DFT results

rhombohedral SrEuTe$_{2}$ [R$\bar{3}$m, no. 166] | r2SCAN+rVV10 | occupied Te 5p band centre relative to E$_{F}$: -3.12 eV